- magnesium titanium tin oxide Mg<sub>2</sub>TiSnO<sub>6</sub> in R3: r2SCAN rms displacement along one axis at 0 K (Mg) 0.049 Å, rms displacement along one axis at 0 K (Ti) 0.037 Å, rms displacement along one axis at 0 K (Sn) 0.030 Å, rms displacement along one axis at 0 K (O) 0.052 Å
- Ni-Ir-Cu compound Ni<sub>3</sub>Ir<sub>2</sub>Cu in Fddd: r2SCAN field gradient Vzz (Ir) 1.08 ×10²¹ V/m², field gradient's asymmetry (Ir) 0.91, quadrupole coupling size (Ir) 21.3 MHz, highest NQR line (Ir) 12.0 MHz
- Co-Ru-Ir compound CoRuIr<sub>2</sub> in I4/mmm: r2SCAN field gradient Vzz (Ir) 3.39 ×10²¹ V/m², field gradient's asymmetry (Ir) 0.00, quadrupole coupling size (Ir) 66.9 MHz, highest NQR line (Ir) 33.5 MHz
- FeCaO<sub>2</sub>I in C2/m: r2SCAN Neel temperature 46 K, mean field temperature 557 K, Curie Weiss temperature -538 K
- strontium platinum gold silicide Sr<sub>2</sub>Pt<sub>4</sub>AuSi<sub>3</sub> in P-4m2: r2SCAN quadrupole coupling size (Au) 98.7 MHz, highest NQR line (Au) 49.3 MHz
- rutile HfO<sub>2</sub>, Nb atom occupying a Hf lattice site (NbHf): r2SCAN with HSE06 band edges transition level below conduction band (-2/-3) 0.26 eV
- nickel iridium telluride Ni<sub>2</sub>IrTe<sub>6</sub> in C2/m, Ir-193 Mossbauer data: r2SCAN+rVV10 quadrupole splitting (Ir) 1.66 mm/s, field gradient Vzz (Ir) 10.6 ×10²¹ V/m², field gradient's asymmetry (Ir) 0.36
- alpha-Al<sub>4</sub>SiC<sub>4</sub>, holes: HSE06+SOC highest power factor over relaxation time (300 K) 14 ×10¹⁰ W/(m K² s), highest power factor over relaxation time (600 K) 28 ×10¹⁰ W/(m K² s), highest power factor over relaxation time (900 K) 41 ×10¹⁰ W/(m K² s)
- brannerite-type ZnV2O6 in C2/m, Ni on Zn's site: r2SCAN with HSE06 band edges transition level below conduction band (0/-1) 0.48 eV
- AuK<sub>2</sub>AsS<sub>4</sub> in P2<sub>1</sub>/m: r2SCAN+rVV10 field gradient Vzz (Au) -54.5 ×10²¹ V/m², field gradient's asymmetry (Au) 0.46, quadrupole coupling size (Au) 721 MHz, highest NQR line (Au) 373 MHz
- cesium nickel manganese sulfide Cs<sub>2</sub>NiMnS<sub>4</sub> in Fddd: r2SCAN+SOC orbital moments (spins along b, Mn) 0.003 μB, orbital moments (spins along c, Mn) 0.003 μB
- NaCl (001) (rock salt structure) with a Sn (100) overlayer: r2SCAN+rVV10 spacing 3.48 Å
- Zn-Ga compound Zn<sub>5</sub>Ga in Amm2: r2SCAN elastic constant (C44) 21.2 GPa
- γ-MnP<sub>4</sub>, As atom occupying a P lattice site (AsP), at (0.2, 0.25, 0.44) on Wyckoff site 4a, growth optimized to form this defect: r2SCAN with HSE06 band edges formation energy with Fermi level in mid gap 0.27 eV
- Ba-Pt-Au-Sn compound Ba<sub>2</sub>Pt<sub>3</sub>AuSn<sub>4</sub> in P-4m2: r2SCAN field gradient Vzz (Au) 5.60 ×10²¹ V/m², field gradient's asymmetry (Au) 0.00
- orthorhombic CdCu<sub>2</sub>GeSe<sub>4</sub>, F atom occupying a Se lattice site (FSe), on the 4b lattice site at 0.23, 0.85, 0.86: HSE06 (remark: further charges may be stable) transition level above valence band (+1/-1) 0.87 eV, transition level below conduction band (+1/-1) 0.07 eV
- PbFCl-type NdSF, N atom occupying a S lattice site (NS), defect formation energy minimized over growth conditions: r2SCAN with HSE06 band edges (remark: further charges may be stable) formation energy with Fermi level at valence band top (charge +2) 0.57 eV
- potassium iron iridium oxide KFeIrO<sub>6</sub> in C2: r2SCAN+U field gradient Vzz (Ir) -19.2 ×10²¹ V/m², field gradient's asymmetry (Ir) 0.95, quadrupole coupling size (Ir) 379 MHz, highest NQR line (Ir) 216 MHz
- W-Mn-Ir compound WMnIr<sub>6</sub> in P4/mmm: r2SCAN+SOC orbital moments (spins along c, W) 0.003 μB
- chalcopyrite CuBSe<sub>2</sub> in I-42d, Si atom occupying a B lattice site (SiB): DD-RSH-CAM transition level above valence band (+1/-1) 1.85 eV, transition level below conduction band (+1/-1) 0.80 eV
- chromium titanium iridium oxide CrTiIrO<sub>6</sub> in P4<sub>2</sub>nm: r2SCAN+U field gradient Vzz (Ir) 22.8 ×10²¹ V/m², field gradient's asymmetry (Ir) 0.02, quadrupole coupling size (Ir) 451 MHz, highest NQR line (Ir) 225 MHz
- 1L BiOCl contacted by Ga (010): r2SCAN+rVV10 with HSE06 band edges (remark: this method failed a lab check: a barrier's change between two contacts, against spectra) electron barrier -0.34 eV
- Ca-Mg-Bi compound Ca<sub>2</sub>MgBi<sub>2</sub> in Cmc2<sub>1</sub>, electrons as charge carriers: HSE06+SOC highest power factor over relaxation time (with a coefficient of at least 100 microvolt per K, 600 K) 11 ×10¹⁰ W/(m K² s)
- HfPt2Cu in Pmmn: r2SCAN field gradient Vzz (Hf) 9.71 ×10²¹ V/m², field gradient's asymmetry (Hf) 0.10, quadrupole coupling size (Hf) 791 MHz, highest NQR line (Hf) 169 MHz, field gradient Vzz (Pt) -10.8 ×10²¹ V/m², field gradient's asymmetry (Pt) 0.38